DFT results

Crystal, Space group, System, Functional, Result
rhombohedral In2Al5Sb7, "R3m, #160", -, PBEsol, hole effective mass mh* harmonically averaged over directions 0.130 mₑ; isotropic shear modulus μ (Hill approximation) 26.32 GPa; E_Hill 67.22 GPa; second-order elastic constant C11 89.91 GPa; second-order elastic constant C12 32.72 GPa
trigonal TePI, "P3m1, #156", -, HSE06+D3, maximum zone-centre phonon frequency ω_max of the modelled cell 325.4 1/cm
TaMo2, Cmcm, -, OFR2, "near-Fermi-level density of states (DOS, window half-width ≈ 0.2 eV) 0.458 states/eV per atom"
triclinic ZnTlAlSe3Te, "P1, #1", -, r2SCAN, volume 27.9 Å3/atom
monoclinic CaP2N4, "Cc, #9", -, PET-OMat-S (machine-learned potential), isotropic shear modulus μ (Hill approximation) 62.91 GPa; E_Hill 157.2 GPa; polycrystalline Poisson's ratio ν (Hill average) 0.249; isotropic aggregate VP 7.753 km/s; S-wave velocity of the polycrystalline material 4.479 km/s; θD from the mean sound velocity 647.4 K
InAl4Sb5, Imm2, +3% biaxial strain in the (001) plane, PBEsol, lowest optical-branch frequency at the BZ center (negative for an imaginary mode) 43.81 1/cm
tetragonal BaMgAsCl, "P4/nmm, #129", -, DD-RSH-CAM, theoretical minimum direct band gap 2.611 eV
ScRuPtSn, I-4m2, -, PET-MAD-S 1.6 (machine-learned potential), second-order elastic constant C44 79.01 GPa; polycrystalline Poisson's ratio ν (Hill average) 0.306; isotropic aggregate VP 4.744 km/s; S-wave velocity of the polycrystalline material 2.507 km/s; θD from the mean sound velocity 325.9 K
tetragonal SrClBr, "P4/nmm, #129", -, r2SCAN, volume 31.1 Å3/atom
orthorhombic HfMoGe, "Pnma, #62", +0.5% uniaxial strain along [010], HSE06, volume 17.0 Å3/atom
trigonal NbMoGe2, "P3m1, #156", -, PET-OMat-S (machine-learned potential), second-order elastic constant C44 145.1 GPa; polycrystalline Poisson's ratio ν (Hill average) 0.353
orthorhombic HgZnS2, "Pmn21, #31", -, r²SCAN-L, theoretical minimum direct band gap 0.659 eV